Calculated properties

formula; case; theory; remark; core-level C 1s binding energy (from the vacuum level of the adsorbate-free surface, calibrated to one measured line) [eV]
α-cristobalite SiO2(101) slab with single (Q3) silanols at a coverage of 4.9 nm⁻²; "C atom (in C3H9O4Si; bonded to 2 H, O and C) of the adsorbed product of the step O-SiHMe(OEt)* + O3 → O-SiMe(OEt)(OOOH)* (earlier: SiHMe(OEt)2 binds at O-H and loses OEt as EtOH), coverage 0.61 per nm²"; HSE06 ΔSCF on r2SCAN+rVV10 geometries; "its lab check passed, but had no case like this; the product may have lower forms"; 292.48
fluorinated monoclinic HfO2(001) with 7.6 × 10¹⁴ bridging F atoms/cm²; C atom (bonded to 2 H, C and Zn) of intact adsorbed ZnEt2, coverage 0.95 per nm²; PBEsol ΔSCF on r2SCAN+rVV10 geometries; "its lab check passed, but had no case like this; one of several forms of this termination; the surface is metastable, as it has a lower form"; 289.19
bare, unpassivated (-111) surface of the monoclinic polymorph of ZrO2; C atom (bonded to 2 F and C) of intact adsorbed hexafluorobutadiene, coverage 0.75 per nm²; r2SCAN ΔSCF on r2SCAN+rVV10 geometries; "its lab check passed, but had no case like this; at best metastable, as a reacted form is lower"; 294.61
bare a-Al2O3 surface; "C atom (in CH3; bonded to 3 H, and to Al of the surface) of reacted InMe3 (split into C2H6In (on O) and CH3 (on Al)), coverage 0.90 per nm²"; HSE06 ΔSCF on r2SCAN+rVV10 geometries; "its lab check passed, but had no case like this; one small patch, and a learned potential made the glass; other products may be lower"; 289.08